First-principles data

At the r2SCAN+rVV10 level, Pt₂Si (112) on a ZnAl₂S₄ (110) substrate (remark: this method failed a lab check: work of separation) shows a work of separation of 1.04 J/m².
At the HSE06 with r2SCAN's spin-orbit shift level, monolayer WSe₂ stacked on monolayer InSe shows a theoretical lower sheet's gap of 2.39 eV and a theoretical upper sheet's gap of 1.72 eV.
According to HSE06 + spin-orbit coupling, the Mg₀.₇₅Zn₀.₂₅S–ZnSe₀.₃₇₅S₀.₆₂₅ heterointerface grown on Zn₀.₆₈₇₅Cd₀.₃₁₂₅S(001) has an electron barrier from the first layer into the second of -0.226 eV, a hole barrier from the first layer into the second of -1.10 eV, a theoretical first layer's gap of 4.14 eV and a theoretical second layer's gap of 2.81 eV.
At the HSE06 + spin-orbit coupling level, the Al₀.₈₇₅In₀.₁₂₅N–Ga₀.₀₆₂₅Al₀.₉₃₇₅N heterointerface grown on GaN(0001) shows an electron barrier from the first layer into the second of 0.616 eV, a theoretical first layer's gap of 4.34 eV and a theoretical second layer's gap of 4.93 eV.
At the r2SCAN+rVV10 with HSE06 band edges level, P4/mcc TaTe4(110) on I4/mmm Ca2ZnN2(110) (remark: this method failed a lab check: a barrier's change between two metals on one substrate) shows an electron barrier of 0.710 eV and a hole barrier of 0.889 eV.
According to r2SCAN+rVV10 with HSE06 band edges, Mo0.25W0.75Te2 on PbI2 has an electron barrier from the lower sheet into the upper of 0.643 eV.
According to r²SCAN, Be on Ga2AsP(001) has an interface energy of 1.60 J/m².
According to r2SCAN+rVV10, F-43m BN(100) on I-42m Cu2CdSnS4(001) has a work of separation of 1.27 J/m², a shortest distance across of 1.82 Å and an interface dipole of -0.606 eV.
At the r2SCAN+rVV10 level, WO₃ (001) on a MgIn₂S₄ (100) substrate shows a work of separation of 1.11 J/m², a shortest distance across of 1.99 Å and an interface dipole of -0.248 eV.
According to a dielectric-dependent hybrid + spin-orbit coupling, the AgNbO₃–NaNbO₃ heterointerface grown on NaNbO₃(001) (remark: this method failed a lab check: barrier for electrons) has an electron barrier from the first layer into the second of 0.322 eV.
At the r2SCAN+rVV10 level, Au (111) on a CuInS₂ (101) substrate shows a shortest distance across of 2.44 Å and an interface dipole of -0.111 eV.
At the r2SCAN+rVV10 level, monoclinic HfZrO₄ (001) [ferroelectric hafnia (100)] on a Ca₂Sn (001) substrate shows a work of separation of 1.38 J/m², a shortest distance across of 2.13 Å and an interface dipole of 1.03 eV.
At the r2SCAN+rVV10 level, ZrW₂ (110) on a CuAlS₂ (110) substrate shows a shortest distance across of 2.38 Å and an interface dipole of -0.414 eV.
At the r2SCAN+rVV10 with HSE06 band edges level, monolayer W₀.₅Mo₀.₅Te₂ stacked on monolayer ZrNCl (remark: this method failed a lab check: barrier for holes) shows a hole barrier from the lower sheet into the upper of -2.55 eV.
At the r2SCAN+rVV10 with HSE06 band edges level, P63/mmc BaNiO3(10-10) on F-43m BeS(110) shows a valence offset (film less substrate) of -0.239 eV and a conduction offset (film less substrate) of -1.12 eV.
At the r2SCAN+rVV10 with HSE06 band edges level, a Ni (001) coating on YOF (0001) shows an electron barrier of 2.94 eV.